Within PBEsol, N diffusion along the coincidence-site-lattice interface between Ir(111) and Ta-terminated WC-structured TaN(0001) (matched at 16:13 surface cells, rotated by 13.9°, TaN strained by 2.7% and 2.7%) (remark: the same calculation in r2SCAN missed its lab check; an idealized interface) is found to have an E_m of interstitial N along [1̄01] of 1.85 eV and an E_m of interstitial N along [12̄1] of 1.85 eV. Within r2SCAN, N diffusion along the coincidence interface of Mo(110) with N-terminated TiN(111) (matched at 14:13 surface cells, rotated by 0.8°, TiN strained by 0.2% and -2.7%) (remark: this method missed its lab check; an idealized interface) is found to have an E_m of interstitial N along [1̄11] of 2.24 eV and an E_m of interstitial N along [11̄2] of 2.24 eV. N diffusion along the coincidence interface of Ru(0001) with TiN(001) (matched at 16:11 surface cells, rotated by 4.3°, TiN strained by 3.1% and -0.2%) was studied in PBEsol (remark: the same calculation in r2SCAN missed its lab check; an idealized interface), where its E_m of interstitial N along [21̄1̄0] equals 1.37 eV and its E_m of interstitial N along [011̄0] equals 1.37 eV. diffusive transport of nitrogen along the Σ3[11̄0](112) symmetric tilt GB in copper (fcc) was studied in r2SCAN (remark: this method missed its lab check), where its E_m of interstitial N along [11̄0] equals 0.34 eV.